Calculated properties

According to r²SCAN+rVV10, Cu2CdSnTe2Se2 [C2, monoclinic] has an E_form of -0.33 eV/atom.